{"formula": "wurtzite GaN", "sg": "P63mc", "case": "Sc on Ga's site next to a vacancy of N, charge -1, spin 1, about Cs symmetry, nucleus: N with 4 Ga at 1.92 to 2.00 Å, 3.64 Å from the atom with the most spin, mean of 4 alike", "xc": "PBEsol on HSE06 geometries", "remark": "the ground state is unsure", "isotropic hyperfine parameter A_iso of ¹⁴N [MHz]": 16.4, "¹⁴N anisotropic hyperfine constant b (A∥ = a + 2b) [MHz]": 1.50, "quadrupolar coupling constant CQ for nitrogen-14 [MHz]": -0.19, "net spin within the atom's Voronoi cell [electrons]": 0.072}
{"formula": "wurtzite aluminium nitride", "case": "complex formed by a Ga atom occupying an Al lattice site and an O atom occupying a N lattice site, charge 0, spin 1/2, about Cs symmetry, nucleus: N with 3 Al at 1.87 to 1.89 Å and 1 Ga at 1.96 Å, 1.96 Å from the atom with the most spin, mean of 2 alike", "xc": "HSE06", "remark": "this charge is never the stable one", "isotropic hyperfine parameter A_iso of ¹⁴N [MHz]": 24.0, "¹⁴N anisotropic hyperfine constant b (A∥ = a + 2b) [MHz]": 2.43, "quadrupolar coupling constant CQ for nitrogen-14 [MHz]": 1.08, "EFG asymmetry (Vxx − Vyy)/Vzz": 0.14, "net spin within the atom's Voronoi cell [electrons]": 0.054, "atomic s spin population ρs (PAW sphere) [electrons]": 0.007}
{"formula": "hexagonal boron nitride", "case": "complex formed by N on the B site and an O atom occupying a N lattice site, at the measured lattice, charge 0, spin 1/2, about Cs symmetry, nucleus: N with 2 N at 1.39 Å, part of the defect and with the most spin", "xc": "r²SCAN on HSE06 geometries", "remark": "in a test radical the isotropic part was over 25% off the all-electron value", "isotropic hyperfine parameter A_iso of ¹⁴N [MHz]": 62.6, "¹⁴N anisotropic hyperfine constant b (A∥ = a + 2b) [MHz]": 41.5}